First-principles data

compound	symmetry	case	method	result
As2BGa	P-4m2	at 12 GPa	r²SCAN	lowest zone-center optical phonon frequency (negative if imaginary) 104.8 1/cm; κ_l,avg (300 K) 76.41 W/m-K; κ_L (⊥ c, 300 K) 82.28 W/m-K; lattice thermal conductivity in the c direction at 300 K 64.66 W/m-K; isotropic average of the lattice thermal conductivity tensor at 300 K in the absence of isotopic disorder 80.21 W/m-K
Cd2HfO6Sn	R3	-3% biaxial strain parallel to (0001)	GGA-PBEsol	lowest zone-center optical phonon frequency (negative if imaginary) 88.34 1/cm; mean high-frequency relative permittivity 4.875; long-wavelength refractive index n_∞ averaged over polarisation directions 2.208; refractive index difference n_e − n_o -0.010
C6MoSi4Ti	Pmm2	-	r²SCAN	lowest zone-center optical phonon frequency (negative if imaginary) 100.8 1/cm
HgS4Sb2	C2/m	-	GGA-PBEsol	lowest zone-center optical phonon frequency (negative if imaginary) 19.92 1/cm
SrZrPd2	P4/mmm	-0.5% biaxial strain in the (001) plane	HSE	lowest zone-center optical phonon frequency (negative if imaginary) 60.72 1/cm
GeIn2SnTe4	P2/m	-	r²SCAN	lowest zone-center optical phonon frequency (negative if imaginary) 22.33 1/cm
CsKNaSb	P-3m1	-	GGA-PBEsol	lowest zone-center optical phonon frequency (negative if imaginary) 35.94 1/cm
MoSi2-type AlAu2	-	-	optB88-vdW	lowest zone-center optical phonon frequency (negative if imaginary) 78.11 1/cm
Mo3N2W	Pmm2	+2% uniaxial deformation along [001]	GGA-PBEsol	lowest zone-center optical phonon frequency (negative if imaginary) 131.5 1/cm
Mg2Y2LuIn	P-3m1	+0.75% biaxial strain in the (0001) plane	PET-OMAD-S (machine-learned potential)	lowest zone-center optical phonon frequency (negative if imaginary) 66.68 1/cm
CuInS2	P3m1	same cell size and shape as YCuS2	HSE	lowest zone-center optical phonon frequency (negative if imaginary) -28.41 1/cm
Mg5Sn2Ti	C222	same cell size and shape as Mg5TiAl2	MACE-MPA-0 (machine-learned potential)	lowest zone-center optical phonon frequency (negative if imaginary) 68.27 1/cm